DFT results

Crystal, Space group, Case, Functional, Remark, Result
"SiF3-NHSiH3 + NH4⁺/HF2⁻ reaction in water (Si–N cleavage, silicon nitride cluster model)", -, "3 further explicit waters, etchant at 1 mol/L, its parts already together, an alternative to the lowest path found, associative path", r2SCAN-D4/SMD//B3LYP-D4, "this method missed its lab check; rough, as a constrained structure stands in for a saddle; the vibrations don't confirm a saddle; ωB97M-V's Si-N barriers are far below those from measured etch rates", Gibbs energy of activation at 25 °C taken as the largest increase from the reactants or any preceding minimum 33.1 kJ mol⁻¹
"Si(100)-(2×1), with one Cl on each dimer atom", -, "Hf atom (in C13H17HfO; bonded to O and 10 C, and to Cl of the surface) of reacted Hf(MeCp)2Me(OMe) (split into C13H17ClHfO (with Cl from the slab, with no bond to the surface) and CH3 (on Si)), coverage 0.42 per nm²", r2SCAN on r2SCAN+rVV10 geometries, other products may be lower, "ground-state q_Bader(Hf) 2.25 e; QTAIM charge of Hf in the presence of the core hole, including the hole's charge 2.18 e; gain in QTAIM electron population of the adsorbate due to the core hole (exaggerates the charge transfer) 0.20"
the reaction SiCl4* → SiCl3* + Cl* on Si-terminated PtSi(011) (axes b < a < c) precovered with 10.1 Pt per nm², -, 1.58 nm² cell, rev-vdW-DF2, this method missed its lab check on clean surfaces' barriers, activation energy (Ea) relative to the adsorbed reactant state 0.24 eV; ETS relative to the gas-phase reactant -0.37 eV
single Co atom adsorbed on a pseudomorphic Ag bilayer on Ru(0001), -, -, r2SCAN+rVV10, "not checked against measurements; a lower site may have been missed; the adatom is metastable, as it's lower once it enters or rearranges the surface; it may sink or react before it hops; the adatom is partly embedded, or the surface buckles under it; the added element's arrangement is assumed", adatom migration barrier for hopping in the most favorable direction 0.145 eV
α-AlF3(01-12) at its fivefold-coordinated site, -, "ligand transfer F* + AlH(CH3)2 → H* + AlF(CH3)2, which hands H to a top Al atom (originally bonded to 5 F), 1.92 nm² cell", ωB97M-V//r2SCAN+rVV10, not checked against measurements, "reactant adsorption energy before reaction (negative means binding) -2.44 eV; ΔEr from isolated reactants to desorbed products 0.41 eV; energy of the adsorbed products relative to the separated reactants, before desorption -2.03 eV; ΔE_des of the gaseous product 2.44 eV"
dinickel silicide, Pnma, "Br at a vacancy trap on the Ni sublattice, the lowest of the inequivalent Ni sites, Br next to 9 Ni and 1 Si, one Si atom moved from its own site to a site of Ni, including the vacancy's formation, Br taken from HBr with release of H2, removed Ni referred to the pure element", r2SCAN+rVV10 on rescaled r2SCAN geometries, not checked against measurements, dissolution energy neglecting zero-point vibrations 6.15 eV; E_sol incl. r2SCAN ZPE 6.16 eV
bare Au(111) surface, -, "ordered monolayer of the alcohol C18H38O (R-OH → RO* + ½ H2, R = octadecyl), 3.92 molecules per nm², 2 per cell", optB88-vdW on rev-vdW-DF2 geometries, not checked against measurements; noisy by about 0.05 eV; without the herringbone reconstruction, work function of the bare surface 5.51 eV
H-passivated diamond(110), -, "neutral As atom on C's site, 1.07 nm² cell", r2SCAN+rVV10, a carrier lies partly on the slab's underside; includes a rearrangement of the surface, average As–host bond length in the topmost atomic layer 1.93 Å
β-Si3N4(0001) covered with NH2 (6.0 nm⁻²) and NH (6.0 nm⁻²), -, "band of the Si-N stretch of NH2 bonded to Si (mixed with the motion of the slab's own bonds; one mode per cell) at the reacting site after the step N-HfCl3* + N2H4 → N-HfCl2(NHNH2)* + HCl (earlier: HfCl4 binds at N-H and loses Cl as HCl), 1.5 nm² cell", r2SCAN+rVV10, not checked against measurements; the product may have lower forms, surface-normal component of the infrared intensity per cell 14 km/mol
oxygen vacancy in amorphous indium–tin oxide (In:Sn atomic ratio 9:1), -, -, HSE06 (relaxed in HSE06), a learned potential made the glass; not checked against measurements, "inter-site standard deviation of the lowest single-step vacancy migration energy, charge +2 0.26 eV"
"oxidative addition of CH3OH to Rh(hfac)(CO) in the gas phase, giving RhH(CH3O)(hfac)(CO)", -, hfac: hexafluoroacetylacetonate, ωB97M-V//ωB97X-D3(BJ), this method missed its lab check on transition metals' reaction enthalpies, "enthalpy of reaction at 298 K -25.7 kJ mol⁻¹; ΔrG(100 °C, 1 bar) 38.6 kJ mol⁻¹; ΔrG(200 °C, 1 bar) 56.2 kJ mol⁻¹; ΔrG(300 °C, 1 bar) 73.7 kJ mol⁻¹; ΔrG(400 °C, 1 bar) 90.9 kJ mol⁻¹"
"O(ads) on the (Si,Ti)-terminated (0001) face of Ti5Si3", -, "2.1 O atoms/nm², most stable site", rev-vdW-DF2, this method missed its lab check on pure metals, "adsorption energy Ead of oxygen with μ_O = E(H2O) − E(H2) (gas-phase molecules, Ead < 0 exothermic) -3.20 eV"